Within DD-PBE0 on HSE06 geometries, a pair made of a N-for-O substitution and a N-for-O substitution in anatase titania (I4_1/amd, tetragonal) (charge -1, spin 1/2, about C1 symmetry, nucleus: Ti with 2 N at 1.87 to 1.96 Å and 4 O at 1.96 to 2.04 Å, 1.96 Å from the atom with the most spin) (remark: this charge is never the stable one) is found to have an A_iso(⁴⁷Ti) of 2.78 MHz, a ⁴⁷Ti anisotropic hyperfine coupling b (A∥ = a + 2b) of -0.34 MHz, a ⁴⁷Ti quadrupolar coupling constant of 25.5 MHz and a net unpaired spin inside the atomic Voronoi polyhedron of -0.045 electrons.